Computed values

Compound  Symmetry  Case  Method  Remark  Formation enthalpy [eV]
Ga2TaSbO8  Cmmm  neutral O vacancy (next to 2 Ga and 1 Ta), 24-atom cell, from the pure elements  PBEsol  -  4.7
RbBe₄As₃  P4/mmm, No. 123  neutral arsenic-site vacancy (V(As)) (4-fold site), 32-atom cell, μ_i = μ_i(pure element)  LDA  doubtful: it includes the strain energy of another functional's geometry  3.7
Pt₄SSe₄Te₃  Cm, No. 8  neutral platinum-site vacancy (V(Pt)) (next to 5 Se and 1 Te), 24-atom cell, μ_i = μ_i(pure element)  rev-vdW-DF2  doubtful: it includes the strain energy of another functional's geometry  2.2
Pb₂Cd₅Te₇  P1, No. 1  neutral tellurium-site vacancy (V(Te)) (site 1 of 7), 28-atom cell, μ_i = μ_i(pure element)  rev-vdW-DF2  doubtful: it includes the strain energy of another functional's geometry  1.8
La3Ir4P4  Immm  neutral N interstitial, 33-atom cell, from the pure elements  r2SCAN+SOC  doubtful: it includes the strain energy of another functional's geometry  0.4
Ga6P4SbAs  C222  neutral As-on-Ga antisite (next to 4 P), 48-atom cell, from the pure elements  HSE06  -  2.7
LaZnHfAs₃  P2₁/m, No. 11  neutral lanthanum-site vacancy (V(La)), 24-atom cell, μ_i = μ_i(pure element)  r2SCAN  -  5.8
Pd₅AuAg₂  Pbam, No. 55  neutral silver-site vacancy (V(Ag)), 32-atom cell, μ_i = μ_i(pure element)  MS-PBEl  doubtful: it includes the strain energy of another functional's geometry  1.6
ZrTiSi₂Se₂  P4mm, No. 99  neutral titanium-site vacancy (V(Ti)), 48-atom cell, μ_i = μ_i(pure element)  MACE-MPA-0 (machine-learned potential)  doubtful: it relaxed to a cell whose proportions differ from the given one's by over 8%  3.0
Pt₂SSe₃  -  neutral selenium-site vacancy (V(Se)) (site 2 of 6) in a sheet, 36-atom cell, μ_i = μ_i(pure element)  TM  doubtful: it includes the strain energy of another functional's geometry  2.0
ScZrBi  I4/mmm  neutral Bi vacancy, 30-atom cell, from the pure elements  r2SCAN  -  4.0
CoIn₈  P31m, No. 157  neutral indium-site vacancy (V(In)) (next to 2 Co and 8 In), 27-atom host supercell, In-rich regime  LDA  doubtful: it includes the strain energy of another functional's geometry  1.0
IrRh3  Pmmm  neutral Rh-on-Ir antisite, 32-atom cell, Ir-rich  optPBE-vdW  doubtful: it includes the strain energy of another functional's geometry  0.0
TiV₂MoN₄  P3m1, No. 156  neutral molybdenum-site vacancy (v(Mo)), 32-atom cell, μ_i = μ_i(pure element)  LDA  doubtful: it includes the strain energy of another functional's geometry  3.6
Cd₃Zn₅Se₈  Pmm2, No. 25  neutral zinc-site vacancy (V(Zn)) (site 5 of 5), 32-atom cell, μ_i = μ_i(pure element)  SevenNet-l3i5 (machine-learned potential)  -  3.1
La2NiAg  P21/m  neutral Ag-on-La antisite (next to 3 Ag and 4 Ni), 32-atom cell, from the pure elements  r2SCAN  -  1.0
CaMg3Bi3  R-3  neutral O interstitial, 28-atom cell, from the pure elements  PBEsol  -  -3.8
In₇AlP₆As₂  R3m, No. 160  neutral aluminum-on-indium antisite (Al(In)) (site 7 of 7), 48-atom cell, μ_i = μ_i(pure element)  PBEsol  -  -0.7
CuSnSbSe3  P21/m  neutral Sb-on-Se antisite (next to 3 Cu), 24-atom cell, from the pure elements  HSE06  doubtful: it includes the strain energy of another functional's geometry  1.6
K₃NiO₂  P4₂/mnm, No. 136  neutral oxygen interstitial (Oᵢ), 24-atom cell, μ_i = μ_i(pure element)  AM05  doubtful: it includes the strain energy of another functional's geometry  -2.2
Sc₂Zn₃Al  P6₃/mmc, No. 194  neutral zinc-site vacancy (V(Zn)), 36-atom cell, μ_i = μ_i(pure element)  vdW-DF3-opt1  doubtful: it includes the strain energy of another functional's geometry  1.7
TiNi₇  Fm-3m, No. 225  neutral nickel-site vacancy (V(Ni)) (next to 10 Ni and 2 Ti), 32-atom host supercell, Ti-rich regime  HSE06  doubtful: it includes the strain energy of another functional's geometry  1.0
Ta2W3Mo3  Pmm2  neutral Ta vacancy (next to 4 Mo, 4 Ta and 6 W), 32-atom cell, from the pure elements  r2SCAN+D3(BJ)-ATM  doubtful: it includes the strain energy of another functional's geometry  4.7
NbIrCu₄  F-43m, No. 216  neutral copper-on-iridium antisite (Cu(Ir)), 24-atom cell, μ_i = μ_i(pure element)  r2SCAN  -  1.6
Ca3Pt7Cu2  C2/m  neutral Cu-on-Pt antisite (6-fold site), 36-atom cell, from the pure elements  PBEsol  -  0.6
Sr₂Au₄Al₃Ge  P-4m2, No. 115  neutral aluminum-site vacancy (V(Al)) (4-fold site), 40-atom cell, μ_i = μ_i(pure element)  r2SCAN  -  0.5
InGaAl4P6  P3m1  neutral Al-on-In antisite, 48-atom cell, from the pure elements  LDA  doubtful: it includes the strain energy of another functional's geometry  -0.9
Ga₅Al₃Se₄S₄  P3m1, No. 156  neutral sulfur-site vacancy (V(S)) (site 2 of 4), 48-atom cell, μ_i = μ_i(pure element)  r2SCAN+D3(BJ)  -  3.7
weberite (Na₂MgAlF₇)  -  neutral fluorine-site vacancy (V(F)) (next to 1 Al and 1 Mg), 44-atom cell, μ_i = μ_i(pure element)  r2SCAN+rVV10  -  7.1
Hf₂ZrS₄Te₂  P-3m1, No. 164  neutral tellurium-site vacancy (V(Te)), 36-atom cell, μ_i = μ_i(pure element)  rVV10  -  2.7
HfZr2NbZn8  Cm  neutral Zr vacancy (next to 1 Hf, 12 Zn and 3 Zr), 36-atom cell, from the pure elements  r2SCAN  -  1.6
LaYNi₄Ga₂  P-6m2, No. 187  neutral lanthanum-on-nickel antisite (La(Ni)) (next to 3 Ga, 1 La, 3 Ni and 3 Y), 32-atom cell, μ_i = μ_i(pure element)  SevenNet-l3i5 (machine-learned potential)  -  1.9